- brownmillerite Al₂Ca₂O₅, Rh_Al (4-fold site), site fraction 1/8: r2SCAN meta-GGA lattice constant a 14.84 Å, lattice parameter b 5.331 Å, cell length c 5.215 Å, average bond length at the dopant site (4 nearest neighbors) 1.993 Å, lattice volume change on a per-atom basis 1.588 %
- Pb₄S₄Se₃Sn₃ (Cm): DFT (PBEsol) lattice constant a 7.244 Å, lattice parameter b 4.186 Å, cell length c 24.07 Å
- Cd₄S₄TeZn (R3m), Al_Cd (site 4 of 4), site fraction 1/16: r2SCAN meta-GGA lattice constant a 4.174 Å, cell length c 51.42 Å, average bond length at the dopant site (4 nearest neighbors) 2.312 Å, lattice volume change on a per-atom basis -0.340 %
- ilmenite NiO₃Ti, W_Ti, site fraction 1/8: r2SCAN meta-GGA (remark: not the ground state; doubtful) lattice constant a 5.030 Å, cell length c 13.81 Å, average bond length at the dopant site (6 nearest neighbors) 1.985 Å, lattice volume change on a per-atom basis 0.842 %
- Bi₂Ca₂Se₅ (P3̄m1), Mg_Bi, site fraction 1/8: r2SCAN+D3(BJ) lattice constant a 4.134 Å, cell length c 16.42 Å, average bond length at the dopant site (6 nearest neighbors) 2.819 Å, lattice volume change on a per-atom basis -2.363 %
- Al₃FeMn₂ (P4/mmm), Pb_Al (13-fold site), site fraction 1/12: r2SCAN meta-GGA lattice constant a 2.877 Å, cell length c 9.820 Å, average bond length at the dopant site (13 nearest neighbors) 2.756 Å, lattice volume change on a per-atom basis 4.319 %
- Ag₃Al (C2/m): r2SCAN meta-GGA lattice constant a 5.732 Å, lattice parameter b 5.731 Å, cell length c 8.590 Å
- Ni₇Sc (P6̄m2): DFT (PBEsol) lattice constant a 5.047 Å, cell length c 4.089 Å
- Ca₂Mg₃Pd (R3̄m): r2SCAN meta-GGA lattice constant a 5.997 Å, cell length c 14.20 Å
- Al₄CuLa₂Pd₃ (P4̄m2): r2SCAN meta-GGA lattice constant a 4.399 Å, cell length c 10.09 Å
- alpha-Ge₃N₄, Ta_Ge (site 2 of 2), site fraction 1/12: r2SCAN meta-GGA lattice constant a 8.331 Å, cell length c 5.999 Å, average bond length at the dopant site (4 nearest neighbors) 1.948 Å, lattice volume change on a per-atom basis 3.550 %
- CeCsCuS₃ (Cmcm), Pr_Ce, site fraction 1/6: DFT (PBEsol) lattice constant a 3.997 Å, lattice parameter b 15.06 Å, cell length c 10.31 Å, average bond length at the dopant site (6 nearest neighbors) 2.701 Å, lattice volume change on a per-atom basis -0.085 %
- Rb2NbSeCl5 (I4mm), W substituting for Nb, 1 in 4: r2SCAN meta-GGA lattice constant a 7.172 Å, cell length c 10.17 Å, average bond length at the dopant site (6 nearest neighbors) 2.403 Å, lattice volume change on a per-atom basis -0.530 %
- AuCu7Sn8 (P2/m): r2SCAN meta-GGA lattice constant a 5.089 Å, lattice parameter b 8.335 Å, cell length c 7.225 Å
- Pt2Ni3Cu5 (P-6m2), Au substituting for Pt, 16.7% Au: DFT (PBEsol) lattice constant a 2.599 Å, cell length c 20.74 Å, average bond length at the dopant site (12 nearest neighbors) 2.654 Å, lattice volume change on a per-atom basis 0.618 %
- LiNbRu₂ (Fm3̄m): r2SCAN meta-GGA lattice constant a 6.079 Å, theoretical density 8.928 g/cm3, average distance from each atom to its closest neighbor 2.632 Å, mean separation ⟨d⟩ between lithium and its 8 closest neighbors 2.632 Å
- Pt₂Te₃ (R3̄m), Cd_Pt (next to 3 Pt and 3 Te), site fraction 1/16: r2SCAN+D3(BJ) lattice constant a 4.029 Å, cell length c 51.47 Å, average bond length at the dopant site (6 nearest neighbors) 2.802 Å, lattice volume change on a per-atom basis 1.184 %
- Ir₃Zn₇ (P1̄): r2SCAN meta-GGA lattice constant a 3.850 Å, lattice parameter b 5.287 Å, cell length c 7.105 Å
- AlAs₄Ga₂In (I4̄): r2SCAN meta-GGA lattice constant a 5.783 Å, cell length c 11.53 Å
- AlTi₂ (P6₃/mmc): r2SCAN meta-GGA lattice constant a 4.543 Å, cell length c 5.523 Å
- Pt₂Se₅Te₃Ti₂ (P3m1), Sb_Te (site 2 of 3), site fraction 1/9: rVV10 lattice constant a 3.844 Å, cell length c 22.82 Å, average bond length at the dopant site (3 nearest neighbors) 2.674 Å, lattice volume change on a per-atom basis -0.368 %
- Co₃Si (P6₃/mmc), Pb_Co, site fraction 1/18: r2SCAN meta-GGA lattice constant a 4.994 Å, cell length c 3.993 Å, average bond length at the dopant site (12 nearest neighbors) 2.606 Å, lattice volume change on a per-atom basis 5.992 %
- Hf₂PtS₄Se₂ (P3m1), As_Se (next to 3 Hf), As doping level: 25%: r2SCAN+D3(BJ) lattice constant a 3.618 Å, cell length c 17.44 Å, average bond length at the dopant site (3 nearest neighbors) 2.775 Å, lattice volume change on a per-atom basis -0.793 %
- D022 NbAl3 (I4/mmm), Sn substituting for Nb, 1 in 9: DFT (PBEsol) lattice constant a 3.868 Å, cell length c 8.573 Å, average bond length at the dopant site (12 nearest neighbors) 2.915 Å, lattice volume change on a per-atom basis 2.380 %
- In3NP2 (Cm), C substituting for N (site 2 of 2), 1 in 6: r2SCAN meta-GGA lattice constant a 17.19 Å, lattice parameter b 3.916 Å, cell length c 8.019 Å, average bond length at the dopant site (4 nearest neighbors) 2.216 Å, lattice volume change on a per-atom basis 0.223 %
- orthorhombic S₂Si (Ibam), Ge_Si, site fraction 1/16: r2SCAN+rVV10 lattice constant a 5.552 Å, lattice parameter b 9.523 Å, cell length c 5.545 Å, average bond length at the dopant site (4 nearest neighbors) 2.216 Å, lattice volume change on a per-atom basis 0.454 %
- Al₃NiY₃ (P1̄), Co_Ni, site fraction 1/4: DFT (PBEsol) lattice constant a 3.636 Å, lattice parameter b 5.960 Å, cell length c 14.75 Å, average bond length at the dopant site (8 nearest neighbors) 2.644 Å, lattice volume change on a per-atom basis -0.174 %
- CaPd₂Sb (Pnma), Sr_Ca, site fraction 1/8: r2SCAN meta-GGA lattice constant a 7.676 Å, lattice parameter b 7.191 Å, cell length c 6.159 Å, average bond length at the dopant site (11 nearest neighbors) 3.302 Å, lattice volume change on a per-atom basis 0.913 %
- BeMgSe₂ (Cm), Cl_Se (next to 1 Be), site fraction 1/24: HSE06 hybrid DFT lattice constant a 12.90 Å, lattice parameter b 3.848 Å, cell length c 6.957 Å, average distance from the dopant atom to the nearest neighboring atom 2.453 Å, lattice volume change on a per-atom basis 0.069 %
- CrFe₃Nb₂ (R3̄m): r2SCAN meta-GGA lattice constant a 4.853 Å, cell length c 11.26 Å
- Nb6CN5 (P-6m2): r2SCAN meta-GGA lattice constant a 2.970 Å, cell length c 17.22 Å
- Ca₂Cu₃Ge (P6₃/mmc), Ga_Ge, site fraction 1/6: r2SCAN meta-GGA lattice constant a 5.334 Å, cell length c 8.487 Å, average bond length at the dopant site (6 nearest neighbors) 2.603 Å, lattice volume change on a per-atom basis 0.233 %